DFT results

| Formula | Functional | Remark | Result |
|---|---|---|---|
| Ag(111) on HfO2(101) (tetragonal zirconia structure) | r2SCAN+rVV10 | - | spacing 2.44 Å |
| bilayer CuCl(OH) | r2SCAN+rVV10 | this method failed a lab check: normal stiffness | normal stiffness 108.4 GPa/nm |
| P63/mmc Ti2GaC(0001) on P41212 TeO2(100) | r2SCAN+rVV10 with HSE06 band edges | this method failed a lab check: a barrier's change between two metals on one substrate | electron barrier 2.63 eV; hole barrier 1.50 eV |
| cubic ZnSe2(110) covered by fcc Ni(111) | r2SCAN+rVV10 with HSE06 band edges | this method failed a lab check: a barrier's change between two metals on one substrate | electron barrier 1.31 eV; hole barrier 0.34 eV |
| I4/mcm Co2B(211) on P63/mmc MoS2(0001) | r2SCAN+rVV10 | - | shortest distance across 2.04 Å; interface dipole 0.10 eV |
| orthorhombic RuP2(101)/orthorhombic CaCl2(010) stack | r2SCAN+rVV10 with HSE06 band edges | - | valence offset (film less substrate) 2.76 eV; conduction offset (film less substrate) -3.24 eV |
| In(101) contact to ML WSSe (S side down) | r2SCAN+rVV10 | - | unrelaxed work of separation 0.424 J/m²; spacing 3.16 Å; work function of the contact 3.894 eV; change of vacuum level on adding the sheet -0.354 eV |
| tetragonal AgInS2(110)/zinc-blende BeTe(110) stack | r2SCAN+rVV10 with dielectric-dependent hybrid r2SCAN band edges | not checked against measurements | valence offset (film less substrate) -0.89 eV; conduction offset (film less substrate) -1.86 eV |
| interface between a-AlO0.33N0.78 and ML MoS2 | dielectric-dependent PBE0 | a learned potential made the glass; this method failed its lab check | calculated insulator gap 4.364 eV |
| a-HfO2 with a largely disordered BeMo overlayer, interfacial oxygen 4.5 nm⁻² | r2SCAN meta-GGA | a learned potential made the glass | work function of the parted electrode 4.564 eV |
| crystalline IrTc on amorphous Al2O3 | r2SCAN with HSE06 band edges | a learned potential made the glass; doubtful | hole barrier 3.426 eV |
| bilayer LuTe3 | r2SCAN+rVV10 | - | normal stiffness 54.7 GPa/nm; shear stiffness 14.3 GPa/nm; gap between the layers' outermost nuclei 3.732 Å |